Simulation summary

## (100)-oriented In₂GaTe₂Se surface (#107), 8.4 Å thick film
DFT-r2SCAN results
near-Fermi-level density of states (DOS, window half-width ≈ 0.2 eV): 0.349 states/eV per atom

## Hf₂Sn₂S₅Se₃ (#6), neutral vacant Se site (site 3 of 3), 24-atom simulation cell
HSE06+D3(BJ) results
remark: doubtful: a hybrid seldom loses a moment, so this one has probably kept a false state from its start
calculated largest energy gap near the Fermi level: 1.403 eV
calculated occupied-unoccupied gap: 0.043 eV
net magnetic moment of the simulation cell (spin only): 0.000 μB
maximum local spin moment: 0.040 μB

## Zr₄ZnGaC₂ (#187)
DFT-PBEsol results
K_0: 125 GPa

## V2IrTe6 (C2/m), (110) surface, 7.7 Å film
DFT-HSE06 results
remark: doubtful: it includes the strain energy of another functional's geometry
surface energy γ: 0.78 J m⁻²